Q: What does r2SCAN give for the interface between Ru<sub>3</sub>Pd and a-Al<sub>2</sub>O<sub>3</sub> (remark: a learned potential made the glass; this method failed a lab check: effective work function on HfO₂)?
A: The gate electrode EWF is 4.682 eV.

Q: What does r2SCAN give for the interface between largely disordered Sr<sub>3</sub>Al and a-HfSiO<sub>4</sub>, with 2 interfacial O atoms per nm² (remark: a learned potential made the glass; this method failed its lab check)?
A: The gate electrode EWF is 3.811 eV.

Q: What does r2SCAN give for crystalline HfNb on amorphous HfO2 with 7 O/nm² between them (remark: a learned potential made the glass; this method failed its lab check)?
A: The gate electrode EWF is 3.710 eV.

Task: estimate the r2SCAN result for the interface between La<sub>3</sub>Y and a-HfO<sub>2</sub> (remark: a learned potential made the glass; this method failed a lab check: effective work function on HfO₂).
Answer: gate electrode EWF 3.347 eV